Crystal & Space group & Functional & Result \\
\hline
Ag₃La₂Pd & Pmm2 & r2SCAN & mean atoms-in-molecules (AIM) basin volume for La 23.2 Å^3; mean atoms-in-molecules (AIM) basin volume for Pd 24.7 Å^3; mean atoms-in-molecules (AIM) basin volume for Ag 24.8 Å^3 \\
Ac₃K₄O₈Y & R3̄m & r2SCAN & mean atoms-in-molecules (AIM) basin volume for K 20.3 Å^3; mean atoms-in-molecules (AIM) basin volume for Y 13.6 Å^3; mean atoms-in-molecules (AIM) basin volume for Ac 22.4 Å^3; mean atoms-in-molecules (AIM) basin volume for O 17.9 Å^3 \\